DFT results

Calculations on the (110) surface of AuAg4 (space group I4/mmm) (6.1 Å film) with r²SCAN+SOC (remark: doubtful) yield a near-Fermi-level density of states (DOS, window half-width ≈ 0.2 eV) of 0.321 states/eV per atom.